Compound & Space group & Method & Result \\
\hline
Sn3Se4 & C2/m & r²SCAN+rVV10 & formation energy -0.42 eV/atom \\
Pb3O4 & Pbam & r2SCAN meta-GGA & shear modulus 24 GPa; Young's modulus 61 GPa \\
Ba2CaSi4B2O14 & I-42m & HSE06 hybrid DFT & calculated least direct gap 6.72 eV \\
cubic AlF6K3 & Fm-3m, #225 & r²SCAN+rVV10 & magnetic moment 0.00 μB/atom \\